Simulation summary

Compound; Space group; Case; Functional; Remark; Result
OH-terminated amorphous Al2O3 (7.2 OH nm⁻²); -; "C atom (in C8H25N4Zr; bonded to 3 H and N; one of 8 alike) of reacted Zr(NMe2)4 (turned into C8H25N4Zr (with H from the slab, on O)), areal coverage of 0.45 per square nanometer"; r²SCAN on r²SCAN+rVV10 geometries; "one small patch, and a learned potential made the glass; the surface is metastable, as it has a lower form; other products may be lower"; "initial-state Bader charge of C (no core hole) 0.37 e; Bader charge of C with the core hole (hole charge included) -0.76 e; change in adsorbate Bader electron population from the ground state to the core-hole state (overestimates electron transfer) 0.09; range of initial-state C 1s core-level shifts among like atoms (max − min) 0.86 eV"
hydroxylated monoclinic ZrO2(001), with 7.5 bridging OH per nm²; -; recoil ejection of H from the surface, kick along the outward normal to the H atom, which has 1 H-O bond to the surface and is outermost, 1.07 nm² cell at 0 K, one trajectory after a recoil of 6.695 eV; r²SCAN molecular dynamics; -; "force on hydrogen directed back towards the surface at 1.56 fs 5.02 eV/Å; force on hydrogen directed back towards the surface at 3.48 fs 4.85 eV/Å; force on hydrogen directed back towards the surface at 6.55 fs 1.74 eV/Å; force on hydrogen directed back towards the surface at 11.37 fs 0.13 eV/Å; force on hydrogen directed back towards the surface at 16.3 fs 0.05 eV/Å"
monoclinic HfO2; P21/c; interstitial W, net spin 1 μB at charge -1 and 0 μB at charge -2; r²SCAN; "the host also self-traps holes; such energies were too low in their lab check"; vertical photoluminescence energy for hole capture at charge -2 3.56 eV
HCOOH* dissociation to COOH* + H* on (CH3)3CN/Mo(110) with 2.9 (CH3)3CN species/nm²; -; surface cell area 1.75 nm²; optB88-vdW//rev-vdW-DF2; "the same calculation in rev-vdW-DF2 missed its lab check on clean surfaces' barriers; the clean surface's cell may differ in width"; E_TS(covered) − E_TS(clean), both relative to the gas phase 0.13 eV
α-cristobalite SiO2(101) with 4.9 Q³ silanols/nm²; -; "surface O atom (bonded to Si, and to V of the adsorbate; 0.4 Å below the adsorbate-free surface's top heavy atom) beside the adsorbed product of the step O-VCl3* + H2O + H2O → O-VCl2(OH)* + HCl + H2O (earlier: VCl4 binds at O-H and loses Cl as HCl), areal coverage of 0.61 per square nanometer"; r²SCAN ΔSCF on r²SCAN+rVV10 geometries; "its lab check passed, but had no case like this; the product may have lower forms"; "O 1s core-level binding energy (CLBE, from the surface's pre-adsorption vacuum level, aligned to one measured peak) 537.73 eV; O 1s relative binding energy (substrate line set to zero) -0.24 eV; initial-state term of ΔE_B(O 1s) relative to the substrate line 0.82 eV; final-state relaxation term in BE(O 1s) − BE(substrate O 1s) -1.06 eV"
silicon oxidation by aqueous H2O2 in the cluster approximation (Si-Si bond of Si(OH)3-SiH2F); -; explicit solvation by 3 extra waters, 1 molar etchant, oxidation in more than one elementary step; LC-ωPBE-D3(BJ)/SMD//B3LYP-D4; this method missed its lab check; "G(reactant complex) − G(separated reactants) at 25 °C 16.1 kJ mol⁻¹; ΔG of the pre-cleavage intermediate measured from the separated reactants at 25 °C 42.3 kJ mol⁻¹; Gibbs energy of the second transition state relative to the separated reactants (2 Si-O bonds form, Si-Si breaks, O-O breaks and H transfer, 25 °C) 81.2 kJ/mol; Gibbs free energy change from the separated reactants to the product complex at 25 °C -556.0 kJ mol⁻¹"
Pca2_1 Hf0.5Zr0.5O2(001) ferroelectric capacitor with RuAl(110) top and bottom electrodes in short circuit; -; 8 cation planes thick, ordered alloy, CsCl-type RuAl strained to fit the film, abrupt single-domain model, polarization counted from cubic fluorite, with 1 O added for each outermost cation at its top interface, polarized toward the top interface, at the interface that the polarization points toward; r²SCAN+rVV10; "not checked against measurements; the film reconstructed here"; "surface density of contacts between the film's O and the electrode's Al 13.9 per nm²; closest O(film)···Al(electrode) contact 1.79 Å; average O–Al contact length (O in the film, Al in the electrode) 1.89 Å; surface density of contacts between the film's O and the electrode's Ru 12.6 per nm²; closest O(film)···Ru(electrode) contact 1.95 Å; average O–Ru contact length (O in the film, Ru in the electrode) 2.17 Å"
InGaZnO4 (amorphous, low density, 5.24 g/cm³); -; "In atom (bonded to 5 O; 3.61 Å from the defect) at an O vacancy with one H 2.8 Å away (charge -1; as H on metal; the missing O was bonded to 2 Ga and 2 Zn; the metals nearest to the vacant site are Ga at 1.5 Å, Ga at 1.6 Å, Zn at 2.5 Å, Zn at 2.8 Å and Ga at 3.6 Å)"; LAK on r²SCAN geometries; "such values missed their lab check, which had only other elements; a learned potential made the glass; metals trap two of the electrons, and in HSE06 such forms are almost never as stable as charge +1; the sign means little, as η is near 1"; indium-115 quadrupolar coupling C_Q 141 MHz
Ni(CO)4* → Ni(CO)3* + CO* on NiSi2(111) with Si termination and a N(CH3)2 precoverage of 2.6 per nm²; -; surface cell area 1.15 nm²; rev-vdW-DF2; "this method missed its lab check on clean surfaces' barriers; it binds differently on the clean surface"; E_TS(covered) − E_TS(clean), both relative to the gas phase 0.34 eV
outward migration of oxygen at the Si/Ti-terminated (210) surface of TiSi; -; axes b < c < a, the most weakly bound atom of an adsorbed layer of 5.1 O atoms/nm² (5 per cell), with the others left on the surface, from its most stable site 2.15 to 4.3 Å deep to that up to 2.15 Å deep; rev-vdW-DF2; "not checked against measurements; not the effective barrier, as the route passes a lower minimum that would trap the atom"; energy of the saddle point relative to the starting site, without zero-point energy 0.74 eV
the reaction HfCp2N* → HfCp2* + N* on Hf/N-terminated HfN(100); -; -; rev-vdW-DF2; the barrier may be far too high, as the path may not begin at the reactant's lowest pose; "Hf-N separation at the saddle point for the dissociating bond 3.05 Å; ν‡ (magnitude of the imaginary frequency, fixed slab) 37 cm^-1; q_ads(TS), net Bader charge -1.18 e; zero-point energy correction to the forward activation energy 0.08 eV"
cubic Y2O3; Ia-3; complex of interstitial hydrogen and a hafnium atom occupying an yttrium lattice site (H_i–Hf_Y), charge -1, spin 1/2, on the Y site with 6 O at a mean 2.28 Å, about C1 symmetry, nucleus: O with 4 Y at 2.22 to 2.29 Å, 4.46 Å from the atom with the most spin; HSE; -; p-orbital spin population in the atom's PAW sphere 0.013 electrons